Simulation summary

[MACE-MPA-0 (machine-learned potential)] ZrNbSn [I4/mmm], (100) surface, 8.0 Å film: specific surface energy = 1.65 J m⁻²